At the PET-OMat-S (machine-learned potential) level, the scandium gallium nitride Sc4GaN5 [C2/m] shows a lowest optical phonon at the zone centre (negative if imaginary) of 102.0 cm⁻¹.

At the DFT-PBE level, Li4SO [P4/mmm] shows a volume of 11.7 Å³ per atom.

According to PBE0@PBE, the (010) Si2GeN4 surface [P2_1/m] (5.9 Å film) has an electron affinity of 3.65 eV.

At the DFT-r2SCAN level, Si4SnGe3 [Pm-3m] (remark: doubtful: the cell and its end members may not have kept one structure) shows an energy of mixing from SiSn and SiGe in the Fm-3m structure of 46.28 meV/atom.

According to DFT-PBEsol, the (100) β-gallium sesquioxide surface [C2/m] (17.9 Å film) has a mean distance to the nearest neighbour of 1.869 Å, a distance between the film's outermost nuclei of 16.08 Å and a shortest distance between two atoms of 1.831 Å.

According to DFT-PBEsol, the (100) trirutile-type MgBi2O6 surface (7.3 Å film) has an ionization potential of 7.85 eV.

At the rigid-ion Morse (force field) level, Mg2Zn2SiGeO8 [Cm] shows a transverse speed of sound in a polycrystal of 2.748 km/s and an elastic Debye temperature of 414.9 K.

According to DFT-PBE, the hafnium titanium nitride HfTiN2 [P-6m2] (remark: without LO-TO splitting) has a top optical phonon of 665 cm⁻¹.

According to r²SCAN+D3(BJ), the magnesium cadmium chloride MgCd2Cl6 [P-31m] has a volume of 23.8 Å³ per atom.

According to DFT-PBE, the (10-10) facet of tin germanide SnGe [P6_3mc] (11.1 Å film, hydrogen-capped) has a calculated band gap of 0.67 eV.

According to AM05, tungsten(IV) oxide [P2_1/c] has a density of states within about 0.4 eV of the Fermi level of 0.244 states/eV per atom.

According to DFT-PBEsol, the copper silver bromide CuAg3Br4 [P-43m] has a mean electron mass of 0.13 electron masses.